Computed values

PBEsol ΔSCF on r²SCAN+rVV10 geometries gives a C atom (bonded to 3 H and C) of intact adsorbed EtSH on F-covered AlN(0001) (3 F per 4 topmost Al) (adsorbed at an areal density of 1.00/nm²) (remark: its lab check passed, but had no case like this; the slab has an unscreened polarization field; the slab's own field lowers the top's lines by roughly 0.55 eV against the substrate's; a bond of the surface opens) a C 1s core ionization energy (relative to the vacuum level of the surface with no adsorbate, calibrated using one experimental peak) of 291.37 eV.